DFT results

Within r2SCAN with HSE06 band edges, a B dopant on a Si site (B_Si) in monoclinic BaRh2Si9 (C2/c) (lattice site 4e (0, 0.75, 0.25), growth environment where the defect forms most readily) is found to have a formation energy with Fermi level in mid gap of 0.86 eV.